Calculated properties

According to PBEsol, gold (#225) (uniaxially strained by +3% along [110]) has an electron-phonon coupling constant λ of 0.174 and an electron mean free path at 300 K of 35.42 nm. In experiments on unstrained Au (Fm-3m), the electron–phonon coupling constant is 0.13 (femtosecond pump-probe reflectivity).
At the r²SCAN level, Ta4WMoRu2 (Amm2) shows an electron-phonon coupling constant λ of 0.181 and an electron mean free path at 300 K of 20.35 nm.
At the r²SCAN level, W6ZnSi (#200) shows an electron-phonon coupling constant λ of 0.453 and an electron mean free path at 300 K of 6.096 nm.
At the r²SCAN level, TiMoNbIr (#216) (lattice fixed to that of TiTaNbIr) shows an electron-phonon coupling constant λ of 0.525 and an electron mean free path at 300 K of 8.357 nm.
At the PBEsol level, PtNiSi2 (#31) shows an electron-phonon coupling constant λ of 0.288 and an electron mean free path at 300 K of 10.20 nm.
According to r²SCAN, YScIrZn (#216) has an electron-phonon coupling constant λ of 0.429 and an electron mean free path at 300 K of 5.938 nm.
According to PBEsol, V3Re (#225) has an electron-phonon coupling constant λ of 0.421 and an electron mean free path at 300 K of 7.903 nm.
At the r²SCAN level, Mo6GeSi (Pm-3) shows an electron-phonon coupling constant λ of 0.447 and an electron mean free path at 300 K of 6.974 nm.